Cd1 P1 S1 Sc1 in R3m was studied in HSE, where its calculated band gap equals 2.8 eV.